First-principles data

With PBEsol + Boltzmann transport with a constant relaxation time, we obtain for hexagonal Ir3Y5 (space group P63/mcm) (r2SCAN-relaxed structure) (remark: the same calculation in r2SCAN missed its lab check on Hall coefficients for a constant mean free path; the structure isn't fully relaxed; the mean Hall coefficient's sign depends on the scattering that is assumed) an ordinary weak-field Hall coefficient at 295 K (negative if electron-like) (field along a) of 0.772 ×10⁻¹⁰ m³/C, an ordinary weak-field Hall coefficient at 295 K (negative if electron-like) (field along c) of -3.91 ×10⁻¹⁰ m³/C and an ordinary weak-field Hall coefficient at 295 K (negative if electron-like) (averaged over directions) of -0.787 ×10⁻¹⁰ m³/C. Calculations on cubic Pd3Lu (space group Pm-3m) (r2SCAN-relaxed structure) with r²SCAN + SOC + Boltzmann transport with a constant mean free path (remark: the same calculation in r2SCAN missed its lab check) yield an ordinary weak-field Hall coefficient at 295 K (negative if electron-like) of 2.83 ×10⁻¹⁰ m³/C. With LAK + Boltzmann transport with a constant relaxation time, we obtain for orthorhombic IrNbSi (space group Pnma) (r2SCAN-relaxed structure, b < a < c) (remark: the same calculation in r2SCAN missed its lab check on Hall coefficients for a constant mean free path; a component's sign depends on the scattering that is assumed) an ordinary weak-field Hall coefficient at 295 K (negative if electron-like) (field along a) of -4.86 ×10⁻¹⁰ m³/C, an ordinary weak-field Hall coefficient at 295 K (negative if electron-like) (field along b) of -1.70 ×10⁻¹⁰ m³/C, an ordinary weak-field Hall coefficient at 295 K (negative if electron-like) (field along c) of -15.5 ×10⁻¹⁰ m³/C and an ordinary weak-field Hall coefficient at 295 K (negative if electron-like) (averaged over directions) of -7.36 ×10⁻¹⁰ m³/C. With HSE06 + Boltzmann transport with a constant relaxation time, we obtain for LaZnSn (space group P63/mmc) (r2SCAN structure) (remark: the same calculation in r2SCAN missed its lab check on Hall coefficients for a constant mean free path; the mean Hall coefficient's sign depends on the scattering that is assumed) an ordinary weak-field Hall coefficient at 295 K (negative if electron-like) (field along a) of 8.60 ×10⁻¹⁰ m³/C, an ordinary weak-field Hall coefficient at 295 K (negative if electron-like) (field along c) of 26.6 ×10⁻¹⁰ m³/C and an ordinary weak-field Hall coefficient at 295 K (negative if electron-like) (averaged over directions) of 14.6 ×10⁻¹⁰ m³/C. With LAK + Boltzmann transport with a constant relaxation time, we obtain for tetragonal Bi8Ni8SI (space group P4) (r2SCAN-relaxed structure) (remark: the same calculation in r2SCAN missed its lab check on Hall coefficients for a constant mean free path; a component's sign depends on the scattering that is assumed; so anisotropic that a polycrystal's value can lie far from the mean) an ordinary weak-field Hall coefficient at 295 K (negative if electron-like) (field along a) of -1.53 ×10⁻¹⁰ m³/C, an ordinary weak-field Hall coefficient at 295 K (negative if electron-like) (field along c) of -23.5 ×10⁻¹⁰ m³/C and an ordinary weak-field Hall coefficient at 295 K (negative if electron-like) (averaged over directions) of -8.86 ×10⁻¹⁰ m³/C. With PBEsol + Boltzmann transport with a constant relaxation time, we obtain for tetragonal CoLaSi3 (space group I4mm) (r2SCAN-relaxed structure) (remark: the same calculation in r2SCAN missed its lab check on Hall coefficients for a constant mean free path) an ordinary weak-field Hall coefficient at 295 K (negative if electron-like) (field along a) of 0.904 ×10⁻¹⁰ m³/C, an ordinary weak-field Hall coefficient at 295 K (negative if electron-like) (field along c) of 1.62 ×10⁻¹⁰ m³/C and an ordinary weak-field Hall coefficient at 295 K (negative if electron-like) (averaged over directions) of 1.14 ×10⁻¹⁰ m³/C. With HSE06 + Boltzmann transport with a constant mean free path, we obtain for orthorhombic Al2Ca3Ge2 (space group Immm) (r2SCAN-relaxed structure, a < b < c) (remark: the same calculation in r2SCAN missed its lab check; a component's sign depends on the scattering that is assumed; so anisotropic that a polycrystal's value can lie far from the mean) an ordinary weak-field Hall coefficient at 295 K (negative if electron-like) (field along a) of 2.10 ×10⁻¹⁰ m³/C, an ordinary weak-field Hall coefficient at 295 K (negative if electron-like) (field along b) of 0.313 ×10⁻¹⁰ m³/C, an ordinary weak-field Hall coefficient at 295 K (negative if electron-like) (field along c) of 4.30 ×10⁻¹⁰ m³/C and an ordinary weak-field Hall coefficient at 295 K (negative if electron-like) (averaged over directions) of 2.24 ×10⁻¹⁰ m³/C. Calculations on hexagonal Sn4Hf5 (space group P63/mcm) (r2SCAN-relaxed structure) with PBEsol + Boltzmann transport with a constant relaxation time (remark: the same calculation in r2SCAN missed its lab check on Hall coefficients for a constant mean free path; so anisotropic that a polycrystal's value can lie far from the mean) yield an ordinary weak-field Hall coefficient at 295 K (negative if electron-like) (field along a) of 1.70 ×10⁻¹⁰ m³/C, an ordinary weak-field Hall coefficient at 295 K (negative if electron-like) (field along c) of 1.43 ×10⁻¹⁰ m³/C and an ordinary weak-field Hall coefficient at 295 K (negative if electron-like) (averaged over directions) of 1.61 ×10⁻¹⁰ m³/C.